| Formula | Symmetry | Case | Method | Remark | Result |
|---|---|---|---|---|---|
| Mn2FeGaC | P4/mmm | - | DFT-r2SCAN | - | unit cell dimension a 4.010 Å; c 3.735 Å |
| K2NaAlP2 | Ibam | - | DFT-r2SCAN | - | unit cell dimension a 6.604 Å; b lattice parameter 14.57 Å; c 6.277 Å |
| FeGa3 (iron trigallide) | P42/mnm | S_Ga (3-fold site), on 1 of 24 sublattice sites | DFT-r2SCAN | doubtful | unit cell dimension a 6.192 Å; c 6.475 Å; doped-site bond distance d_avg, averaged over the 3 nearest neighbours 2.320 Å; atomic volume change ΔΩ/Ω0 -0.112 % |
| ordered Mg0.25Cd0.75Te | Pmm2 | Hg_Cd (site 1 of 2), on 1 of 12 sublattice sites | DFT-r2SCAN | - | unit cell dimension a 4.625 Å; b lattice parameter 9.238 Å; c 6.532 Å; doped-site bond distance d_avg, averaged over the 4 nearest neighbours 2.848 Å; atomic volume change ΔΩ/Ω0 0.056 % |
| double perovskite strontium aluminum tantalate | Fm-3m | Gd_Ta, on 1 of 4 sublattice sites | DFT-PBEsol | - | unit cell dimension a 7.845 Å; doped-site bond distance d_avg, averaged over the 6 nearest neighbours 2.155 Å; atomic volume change ΔΩ/Ω0 2.953 % |
| Sr2FeNbO6 (strontium iron niobate) | P21/c | - | DFT-r2SCAN | not the ground state | unit cell dimension a 5.631 Å; b lattice parameter 5.610 Å; c 9.719 Å |
| Ti6Ga2C | P-62m | Ta_Ti (14-fold site), on 1 of 18 sublattice sites | DFT-r2SCAN | - | unit cell dimension a 6.938 Å; c 3.192 Å; doped-site bond distance d_avg, averaged over the 2 nearest neighbours 2.287 Å; atomic volume change ΔΩ/Ω0 0.338 % |
| BaMoO3 | R-3m | - | DFT-r2SCAN | - | unit cell dimension a 5.712 Å; c 6.993 Å |